an intermediate of the gas-phase ligand exchange WBr5 + AlH(CH3)2 → WHBr4 + Al(CH3)2Br, doublet, with both the old and the new bonds, off the path; ωB97X-V; Al-Br bond distance (bond that forms during the reaction) 2.40 angstrom; Mayer bond order of the Al–Br bond formed in the reaction 0.71